Calculated properties

Formula	System	Theory	Remark	Binding energy Eb of the iridium 4f7/2 level with respect to the Fermi energy after calibration to one experimental line [eV]	Ir 4f7/2 chemical shift referenced to the substrate's own Ir 4f7/2 line [eV]
Ir(111) with a quarter monolayer of O adsorbed at fcc hollows in a (2×2) pattern	surface Ir atom (bonded to 9 Ir, and to Si of the adsorbate; 1.2 Å below the adsorbate-free surface's top heavy atom) beside intact adsorbed SiF2, adsorbate coverage of 0.98 per nm²	RPBE ΔSCF on r²SCAN+rVV10 geometries	its lab check passed, but had no case like this; a bond of the surface opens	60.28	-0.53